Calculated properties

crystal, system, theory, remark, BE(Mo 3d5/2) relative to the Fermi edge with single-line experimental calibration [eV], molybdenum 3d5/2 core-electron binding energy shift (ΔCEBE) from the same level in the substrate [eV]
clean Mo(110), "surface Mo atom (bonded to 10 Mo, and to Hf of the adsorbate; level with the adsorbate-free surface's top heavy atom) beside the adsorbed product of the step Hf(NMe2)4 → Hf(NMe2)3* + NMe2*, 0.89 nm⁻² coverage", PBEsol ΔSCF on r2SCAN+rVV10 geometries, "its lab check passed, but had no case like this; the product may have lower forms", 227.53, -0.37